Computed values

At the r2SCAN + T-matrix level, a silver-for-gallium substitution in zinc-blende gallium arsenide (net charge -2 e) (remark: not checked against measurements; the defect's scattering is probably a little low; a weak resonance can come from the cell's size) shows a resonant frequency of phonon–defect scattering of 1.6 THz.